PBEsol + Landauer transport run on hcp Ru(0001) / 3 atomic planes of Ta-terminated WC-type TaN(0001) / hcp Ru(0001) junction, listed from the bottom up, matched at 16:13:16 surface cells, strained by up to 1.4%, each crystal's close-packed rows turned from the last one's by 14° then 14° (remark: the same calculation in r2SCAN missed its lab check on sharp joins of pure metals; an idealized interface; a layer is distorted or partly rebuilt; a lower structure may exist) finished: area-normalized resistance = 1.10 fΩ m², mean electron reflectivity = 64.8 %, Landauer–Büttiker conductance per unit area = 0.5892 ×10¹⁵ S/m²
PBEsol + Landauer transport run on Σ83 (119)[1-10] symmetric tilt grain boundary in fluorite CoSi2 (remark: the same calculation in r2SCAN missed its lab check on pure metals' clean boundaries; a lower structure may exist) finished: area-normalized resistance = 1.25 fΩ m², mean electron reflectivity = 50.1 %, Landauer–Büttiker conductance per unit area = 0.4006 ×10¹⁵ S/m²
PBEsol + Landauer transport run on the Σ27 (552)[1-10] symmetric tilt grain boundary in bcc W (remark: the same calculation in r2SCAN missed its lab check) finished: area-normalized resistance = 1.57 fΩ m², mean electron reflectivity = 58.9 %, Landauer–Büttiker conductance per unit area = 0.3745 ×10¹⁵ S/m²
LAK + Landauer transport run on bcc W(110) / 1 atomic plane of bcc Mo(110) / bcc W(110) junction, listed from the bottom up, strained by up to 0.4%, close-packed rows parallel (remark: the same calculation in r2SCAN missed its lab check on sharp joins of pure metals; an idealized interface) finished: area-normalized resistance = 0.124 fΩ m², mean electron reflectivity = 8.04 %, Landauer–Büttiker conductance per unit area = 0.6472 ×10¹⁵ S/m²
PBEsol+SOC + Landauer transport run on the (10-16)[1-210] symmetric tilt grain boundary in hcp Re (remark: the same calculation in r2SCAN missed its lab check; may depend on the cell's size; the boundary changed form in its last relaxation) finished: area-normalized resistance = 1.59 fΩ m², mean electron reflectivity = 62.3 %, Landauer–Büttiker conductance per unit area = 0.3909 ×10¹⁵ S/m²
LAK + Landauer transport run on fcc Ir(111) / 7 atomic planes of Ta-terminated WC-type TaN(0001) / fcc Ir(111) junction, listed from the bottom up, matched at 16:13:16 surface cells, strained by up to 1.8%, each crystal's close-packed rows turned from the last one's by 14° then 14°, the two leads twinned (remark: the same calculation in r2SCAN missed its lab check on sharp joins of pure metals; an idealized interface; tunneling, so only an order of magnitude) finished: area-normalized resistance = 54.8 fΩ m², mean electron reflectivity = 99.0 %, Landauer–Büttiker conductance per unit area = 0.01809 ×10¹⁵ S/m²
PBEsol + Landauer transport run on fcc-Ir(111)/hcp-Ti(0001)/fcc-Ir(111) with a 4-atomic-layer Ti film, listed from the bottom up, matched at 16:13:16 surface cells, strained by up to 1.8%, each crystal's close-packed rows turned from the last one's by 14° then 14°, the two leads twinned (remark: the same calculation in r2SCAN missed its lab check on sharp joins of pure metals; an idealized interface) finished: area-normalized resistance = 2.22 fΩ m², mean electron reflectivity = 81.0 %, Landauer–Büttiker conductance per unit area = 0.3649 ×10¹⁵ S/m²
PBEsol + Landauer transport run on Σ9 (110) twist grain boundary in bcc Nb (remark: the same calculation in r2SCAN missed its lab check) finished: area-normalized resistance = 0.671 fΩ m², mean electron reflectivity = 55.9 %, Landauer–Büttiker conductance per unit area = 0.8325 ×10¹⁵ S/m²